At the r2SCAN+rVV10 level, an isolated slab with 6 metal-atom layers built from bulk ferroelectric Pca21 ZrO2 in the (101) orientation (c as polar axis, F⁻ bound to the positive polar surface and F on O sites of the negative one, areal density 1 per 37 Å² each) (remark: not checked against measurements; the k-mesh can miss a band edge) shows a bulk-referenced electron affinity (positive polarization face) of 2.56 eV and a χ (bulk CBM, P⁻ surface) of 3.33 eV.
At the one-shot HSE06 on r2SCAN+rVV10 orbitals and geometries level, an isolated slab with 6 metal-atom layers built from bulk P21/c HfO2 in the (010) orientation (uncapped, biaxial strain: -3%) (remark: not checked against measurements; the k-mesh can miss a band edge) shows an electron affinity (EA) based on the bulk conduction band edge, averaged over the top and bottom surfaces of 3.30 eV.
According to one-shot HSE06 on r2SCAN+rVV10 orbitals and geometries, an unsupported 6-cation-layer Hf0.5Zr0.5O2 (001) slab cleaved from the tetragonal P42/nmc phase (Miller indices referred to a 3.6 × 3.6 × 5.2 Å cell, alternating Hf and Zr planes, 2 NH3 adsorbed per 26 Å² cell on each surface) (remark: not checked against measurements; the lowest empty level may be a vacuum state; it may have no barrier to the lower form; sensitive to the arrangement of H; only metastable; the k-mesh can miss a band edge) has a χ (mean of both faces) of 0.64 eV and a theoretical band gap E_g (counting any surface states) of 4.51 eV.
According to one-shot HSE06 on r2SCAN+rVV10 orbitals and geometries, an unsupported (112) thin film of I41/amd anatase TiO2 with a thickness of 6 metal-atom layers (29 Å² surface cell, 1 NH3 added to each of the top and bottom faces) (remark: not checked against measurements; sensitive to the arrangement of H; one-shot gaps come out too wide in this compound; the k-mesh can miss a band edge) has a χ (mean of both faces) of 2.71 eV and a theoretical band gap E_g (counting any surface states) of 4.24 eV.